Calculated properties

| Formula | Case | Method | Remark | IIR lost per cell (one line of equal height) [km/mol] |
|---|---|---|---|---|
| α-cristobalite SiO2(101) with 4.9 single silanols per nm² | loss peak (mostly the O-H stretch of hydrogen-bonded OH bonded to Si and Ta) in the infrared difference spectrum (after less before, reacting groups only, field normal to the surface, 20 cm-1 line width) of the step Ta-O-H* + HfCl4 → Ta-O-HfCl3* + HCl (earlier: TaCl5 binds at O-H and loses Cl as HCl, then H2O replaces the grafted group's Cl with OH, releasing HCl (four times)), 1.6 nm² cell | r2SCAN+rVV10 | not checked against measurements; the product may have lower forms | 120 |